Calculated properties

compound & space group & case & functional & remark & result \\
\hline
RbYTlInI$_6$ & R3 & - & DFT (PBEsol) & - & hole conductivity effective mass (directional harmonic mean) 0.842 m₀; G$_{Hill}$ 2.33 GPa; isotropic Young's modulus in the Voigt–Reuss–Hill (VRH) scheme 6.56 GPa; C$_{11}$ 16.82 GPa; C$_{12}$ 14.22 GPa; C$_{13}$ 9.78 GPa \\
FeRh$_2$Pt & P4/mmm & V$_\text{Pt}^{0}$, 32-atom host supercell, chemical potentials taken from the elemental phases & SOGGA & doubtful: it includes the strain energy of another functional's geometry & ΔE$_f$ 3.21 eV \\
RuRh$_7$Pt$_4$ & P$\bar{3}$m1 & Au$_\text{Rh}$ (site 4 of 4), 3.57% Au doping & r2SCAN+SOC & - & density of electronic states g(E) within roughly 0.4 eV on either side of the Fermi level 1.368 states/eV per atom \\
MgIn$_2$Bi & P4/mmm & V$_\text{Bi}^{0}$, 32-atom host supercell & DFT (PBEsol) & - & density of electronic states g(E) within roughly 0.4 eV on either side of the Fermi level 0.481 states/eV per atom \\
SrAu$_2$SiSe$_4$ (100) surface & I222 & 6.6 Å slab & DFT (PBEsol) & - & electron affinity χ 3.42 eV \\
ZrMo2SiC4 & P3m1 & - & r2SCAN meta-GGA & - & V/N 12.9 Å³/atom \\
Pt4Cu2InGa & I4/mmm & - & DFT (PBEsol) & - & compression modulus 207 GPa \\
BaPdSn$_3$ & - & (100)-oriented slab, approximately 10 Å thick & DFT-LDA & doubtful & density of electronic states g(E) within roughly 0.2 eV on either side of the Fermi level 0.459 states/eV per atom \\
CsH4AlO2F4 & C2/c & neutral F vacancy (site 1 of 2), 24-atom cell, from the pure elements & SevenNet-0 (machine-learned potential) & doubtful: a label or description may not fit the structure that was computed & ΔE$_f$ 5.64 eV \\
HfTiGe$_4$ (110) surface & C2/m & 5.9 Å slab & HSE06 hybrid DFT & doubtful: it includes the strain energy of another functional's geometry & γ$_{surf}$ 1.13 J/m² \\
GeSbSe & C2/m & free-standing 2D crystal, 1L & r2SCAN+rVV10 & - & electron affinity χ 4.25 eV \\
Y$_3$IrPd$_2$Al$_3$ & P31m & Al$_\text{Y}^{0}$, 27-atom host supercell & DFT (PBEsol) & - & density of electronic states g(E) within roughly 0.4 eV on either side of the Fermi level 0.658 states/eV per atom \\
K$_2$PbSSe (010) surface & P2$_1$/m & 4.3 Å slab & HSE06 hybrid DFT & - & calculated bandgap energy 2.96 eV \\
Cr$_5$Rh (101) surface & P4/mmm & 10.8 Å slab & CHGNet 0.3.0 (machine-learned potential) & - & γ$_{surf}$ 2.31 J/m² \\
Ti$_2$Co$_6$B (111) surface & Fm$\bar{3}$m & 4.2 Å slab & r2SCAN meta-GGA & doubtful & E$_{vac}$ − E$_F$ 4.77 eV \\
InGa$_3$P$_3$As & R3m & Se$_\text{As}$, 1 out of 4 & rev-vdW-DF2 & doubtful: it includes the strain energy of another functional's geometry & substitutional energy -0.14 eV \\
YFe2GeP & I4mm & neutral Y vacancy, 25-atom cell, from the pure elements & SCAN+rVV10 & doubtful: it includes the strain energy of another functional's geometry & ΔE$_f$ 4.90 eV \\
Ca$_3$RhIn$_3$Ge$_2$ & - & (10$\bar{1}$0)-oriented slab, ≈13-Å-thick layer, indices in the ordered crystal's lattice basis & DFT (PBEsol) & - & lattice constant a 4.321 angstrom; b 7.308 angstrom; mean nearest-neighbour (NN) spacing 2.855 angstrom; z$_{max}$ − z$_{min}$ of the atomic positions 11.41 angstrom \\
MgAg$_2$Cu & I$\bar{4}$m2 & - & HSE06 hybrid DFT & doubtful: it includes the strain energy of another functional's geometry & ΔE$_f$ -0.09 eV/atom \\
MnCoAl$_2$ & Fm$\bar{3}$m & V$_\text{Co}^{0}$, 32-atom host supercell, chemical potentials taken from the elemental phases & GAM & doubtful: it includes the strain energy of another functional's geometry & ΔE$_f$ 3.10 eV \\
CrGa$_3$ & P4$_2$/mnm & Ga$_\text{Cr}^{0}$, 32-atom host supercell & WC & doubtful & net spin magnetic moment per cell 0.001 μB; max. atomic spin moment m$_s$ 0.000 μB \\
Al$_2$Mo$_3$W$_2$ & R$\bar{3}$m & - & r2SCAN+D3(BJ) & - & V/N 15.3 Å³/atom \\
BaIrNiAs$_2$ (100) surface & I$\bar{4}$m2 & 4.0 Å slab & HSE06 hybrid DFT & - & density of electronic states g(E) within roughly 0.2 eV on either side of the Fermi level 0.567 states/eV per atom \\
PtPd$_2$In & P4/mmm & - & DFT (PBEsol) & - & compression modulus 191 GPa \\